Computed values

At the r2SCAN+D3(BJ)-ATM+SOC level, ordered BaTe0.25Se0.75 (R-3m) shows a harmonic mean of the directional hole effective masses of 0.641 m_0.
At the DFT (LDA) level, ordered Sn0.5Ge0.5Se0.5S0.25Te0.25 (Pm) shows a harmonic mean of the directional hole effective masses of 0.310 m_0.
According to LMBJ, YBO2S (Cmc2_1) (remark: doubtful) has a harmonic mean of the directional hole effective masses of 1.323 m_0.
According to optB88-vdW, ordered Sn0.4Ge0.6Se0.2Te0.8 (R3m) has a harmonic mean of the directional hole effective masses of 0.386 m_0.
At the rVV10 level, CdSn2I6 (C2/m) shows a harmonic mean of the directional hole effective masses of 0.679 m_0, a Hill shear modulus of 7.63 GPa, an E_VRH of 19.99 GPa and a Poisson's ratio (Voigt–Reuss–Hill average) of 0.310.
At the DFT-PBEsol level, LiScAuIn (F-43m) (remark: doubtful: the gap is so narrow that the bands may be inverted) shows a harmonic mean of the directional hole effective masses of 0.378 m_0.
At the r2SCAN+rVV10 level, ZnPbSSe (P-6m2) shows a harmonic mean of the directional hole effective masses of 0.232 m_0.
According to LAK, RaSe2 (C2/c) (remark: doubtful) has a harmonic mean of the directional hole effective masses of 1.522 m_0.